Formula & Space group & System & Method & Remark & Result \\
\hline
YBO3 & Ama2 & - & r²SCAN & - & formation energy -3.29 eV per atom \\
Zr3PdN & Cmcm & - & r²SCAN & - & mean Bader basin volume (Zr) 15.5 Å³; mean Bader basin volume (Pd) 26.4 Å³; mean Bader basin volume (N) 12.7 Å³ \\
Cu$_{5}$Pt$_{5}$Sr$_{2}$ & Pmmm, no. 47 & - & r²SCAN & - & interband ε2 (3 eV) 12; interband ε2 (5 eV) 4.5 \\
Fe$_{3}$BaTl$_{2}$F$_{12}$ & C2/m, no. 12 & - & r²SCAN+U & - & electrons per atom (filled shells, Fe 3d) 5.7; band centre from the valence band top (filled shells, Fe 3d) -6.39 eV; electrons per atom (filled shells, F 2p) 5.7; band centre from the valence band top (filled shells, F 2p) -5.11 eV \\
Th2Cd3Sn3 & Pmmm & - & r²SCAN & - & width of hyperbolic range 0.00 eV; mean interband ε2 from 800 to 2500 nm 43 \\
Cs$_{2}$NaCmF$_{6}$ & Fm-3m, no. 225 & - & r²SCAN & - & nearest neighbours (Cm–F) 2.27 Å; nearest neighbours (Na–F) 2.31 Å; nearest neighbours (Cs–F) 3.24 Å \\
RhNiZrHf & F-43m, no. 216 & - & r²SCAN & - & states at the Fermi level per eV per atom of its element (Hf 5d) 0.85; states at the Fermi level per eV per atom of its element (Zr 4d) 0.98; states at the Fermi level per eV per atom of its element (Ni 3d) 0.67; states at the Fermi level per eV per atom of its element (Rh 4d) 0.47 \\
CuPd$_{2}$P & Pnma, no. 62 & - & r²SCAN & - & mean Bader charge (Pd) -0.08 e; mean Bader charge (Cu) 0.34 e; mean Bader charge (P) -0.18 e \\
Pd$_{4}$BaB & P6/mmm, no. 191 & - & r²SCAN & - & absorption of a small sphere in water (400 to 700 nm) 17 μm²/μm³; absorption of a small sphere in water (700 to 1350 nm) 6.7 μm²/μm³ \\
PdTl2 & I4/mcm & - & r²SCAN & - & reflectance (450 nm) 59 %; reflectance (550 nm) 68 %; reflectance (633 nm) 74 %; reflectance (650 nm) 75 % \\
CuNa$_{3}$Cl$_{6}$ & R-3m, no. 166 & - & HSE & - & sizes of the largest moments within atomic spheres (Cu) 0.82 μB; sizes of the largest moments within atomic spheres (Cl) 0.15 μB \\
SnPtS & Pca2$_{1}$, no. 29 & - & HSE & - & calculated band gap 1.02 eV \\
Sn$_{4}$Ni$_{15}$Ti & P4/mmm, no. 123 & - & r²SCAN & - & reflectance (450 nm) 53 %; reflectance (550 nm) 62 %; reflectance (633 nm) 67 %; reflectance (650 nm) 68 % \\
Ta$_{2}$Mn$_{3}$O$_{8}$ & I4$_{1}$/a, no. 88 & - & r²SCAN+U & - & largest spin moment within a sphere 4.30 μB; best other order less best altermagnet -0.9 meV per magnetic atom \\
ordered Mg$_{0.4}$Hg$_{0.2}$Zn$_{0.4}$Se & I-4m2, no. 119 & - & r²SCAN+rVV10 & - & mean Bader charge (Mg) 1.65 e; mean Bader charge (Hg) 0.43 e; mean Bader charge (Zn) 0.84 e; mean Bader charge (Se) -1.08 e \\
ScFeTeO$_{6}$ & P4$_{2}$nm, no. 102 & - & r²SCAN+U & - & net magnetic moment 0.00 μB per atom \\
RhFe$_{2}$Si & P4mm, no. 99 & - & r²SCAN & - & colour CIELAB (L*) 78; colour CIELAB (a*) 3; colour CIELAB (b*) 2; colour CIELAB (C*) 4 \\
ZnAu$_{4}$Ca$_{5}$ & P4/mmm, no. 123 & - & r²SCAN & - & states at the Fermi level per eV per atom of its element (Ca 3d) 0.69; states at the Fermi level per eV per atom of its element (Au 5d) 0.051; states at the Fermi level per eV per atom of its element (Zn 3d) 0.007 \\
MnBaN$_{2}$ & Cmce, no. 64 & - & HSE & - & calculated band gap 0.00 eV \\
Al$_{2}$Sr$_{2}$SiO$_{7}$ & P2$_{1}$, no. 4 & - & r²SCAN & - & volume 13.5 Å³ per atom \\
MoTl$_{2}$RbF$_{6}$ & P2$_{1}$/c, no. 14 & - & r²SCAN+U & - & mean Bader basin volume (Rb) 25.7 Å³; mean Bader basin volume (Tl) 31.1 Å³; mean Bader basin volume (Mo) 12.8 Å³; mean Bader basin volume (F) 15.9 Å³ \\
NpCs$_{2}$Br$_{4}$Cl$_{2}$ & C2/m, no. 12 & - & r²SCAN+rVV10 & - & hole mass (along a) 22 m_e; hole mass (along b) 46 m_e \\
AlGa$_{6}$ & P4/mmm, no. 123 & - & r²SCAN & - & electrons per atom (filled shells, Ga 4s) 1.2; band centre from the Fermi level (filled shells, Ga 4s) -5.64 eV; electrons per atom (filled shells, Ga 4p) 1.9; band centre from the Fermi level (filled shells, Ga 4p) -4.31 eV; electrons per atom (filled shells, Al 3p) 1.8; band centre from the Fermi level (filled shells, Al 3p) -4.91 eV \\
CoWP$_{8}$ & P-31c, no. 163 & - & HSE & - & calculated band gap 0.00 eV \\
ErHoK$_{2}$Te$_{4}$ & P2/m, no. 10 & - & HSE & 4f levels left out & calculated band gap 1.93 eV \\
AcMgON & Pca21 & - & r²SCAN & - & quadrupole coupling size (N) 0.310 MHz; highest NQR line (N) 0.307 MHz \\
Cs2SiAs2 & Ibam & - & r²SCAN+rVV10 & - & mean Bader charge (Cs) 0.73 e; mean Bader charge (Si) 1.06 e; mean Bader charge (As) -1.26 e \\
ZnTi$_{2}$HfN & P4/mmm, no. 123 & - & r²SCAN & - & absorption of a small sphere in water (400 to 700 nm) 12 μm²/μm³; absorption of a small sphere in water (700 to 1350 nm) 4.8 μm²/μm³ \\
Pt5ZnTe & P4/mmm & - & r²SCAN & - & permittivity at 633 nm (ε1) -17; permittivity at 633 nm (ε2) 34 \\
Ru$_{2}$Ti$_{3}$ & P4/mmm, no. 123 & 99Ru Mössbauer spectrum & r²SCAN & - & mean isomer shift against Ru metal 0.04 mm/s \\
Au$_{3}$RhNb$_{10}$Ta$_{2}$ & Pmmm, no. 47 & - & r²SCAN & - & unscreened plasma energy of free electrons 2.65 eV; least unscreened plasma energy over polarisations 2.52 eV; lowest plasmon 17.43 eV; plasmonic quality −ε1/ε2 at 633 nm 0.21; sunlight absorbed by an opaque piece 32 %; daylight through a 10 nm film 13 % \\
Mg2Ir5SnB2 & P4/mbm & - & r²SCAN & - & unscreened plasma energy of free electrons 3.75 eV; least unscreened plasma energy over polarisations 3.13 eV; lowest plasmon 20.79 eV; sunlight absorbed by an opaque piece 49 %; daylight through a 10 nm film 24 %; width of hyperbolic range 0.00 eV \\